Calculated properties

ZrSi2 [Cmcm], P_i center, another low site, P takes a site of Si and pushes that atom out, P next to 3 Si and 4 Zr, host Si displaced off the lattice sites, 0.36 Å from the nearest ideal Si site by r2SCAN => Bader charge on P -1.32 e, phosphorus atomic volume V from Bader partitioning 19.1 Å3
beta-Si3N4 [P63/m], Hf_Si-P_Si associate, charge +1, atom: P with 4 N at 1.60 to 1.66 Å, part of the defect by r2SCAN => QTAIM atomic charge of P in the ground state 3.49 e